Calculated properties

formula & space group & functional & heat of formation [eV/atom] & experimental value \\
\hline
cubic cesium hexabromostannate & - & HSE06+D3 & -1.43 & - \\
cubic Laves phase HoPt$_2$ & - & DFT (PBE) & -1.11 & - \\
chromium(III) fluoride & R$\bar{3}$c & DFT (r2SCAN) & -3.12 & formation enthalpy -1159 kJ/mol (hexagonal, 298 K) \\
vanadium(III) chloride & R$\bar{3}$ & MS2 & -1.55 & formation enthalpy -580.7 kJ/mol (298 K) \\